DFT results

Compound & Space group & Case & Theory & Largest lasting moment of a d shell in the paramagnet [μB] & Largest instantaneous moment of a d shell [μB] & Mass enhancement of the quasiparticles \\
\hline
Ca$_{2}$CoNi$_{3}$ & C2/m, #12 & with the lattice vectors of Ca$_{2}$CoPt$_{3}$ & PBEsol+DMFT & 1.115 & 1.627 & 2.585 \\
TaV$_{2}$Ni$_{6}$Zn$_{3}$ & Cmmm, #65 & - & PBEsol+DMFT & 0.339 & 1.919 & 1.366 \\